First-principles data

Al1 Cu2 Rh2 Ti3 (Pmm2), +1.6% biaxial strain parallel to (001) by LAK => density of electronic states g(E) within roughly 0.2 eV on either side of the Fermi level 0.815 states/eV per atom
Y3SnN (Pm-3m) by DFT (PBEsol) => wavenumber of the lowest-lying optical phonon at the Brillouin zone centre (negative if imaginary) 115.0 cm^-1
RbMg3CdP3 (Pmm2) by DFT (PBEsol) => total (electronic + ionic) dielectric constant 15.9
Pb3Hg2S5 (C2/m) by r2SCAN meta-GGA => hole effective mass (harmonic mean over directions) 0.480 m0
Ag1 Cu1 Rh4 (Amm2), keeping the Co4AgCu lattice by DFT (PBEsol) => theoretical band gap 0.00 eV
La2Mn2O5 (Pbam), +4.5% shear strain between [001] and [010] by DFT (PBEsol) => theoretical band gap 0.00 eV
Mg2 Sr1 Te3 (P-3m1) by DFT (PBEsol) => single-crystal elastic constant C13 29.20 GPa, single-crystal elastic constant C33 79.34 GPa, single-crystal elastic constant C44 29.82 GPa, median optical excitation energy 4.278 eV, νH 0.255, polycrystalline longitudinal elastic wave velocity vl 4.004 km/s
Ti2InTe4 (P2/m), on the lattice of Zr2InTe4 by HSE06 hybrid DFT => B0 18 GPa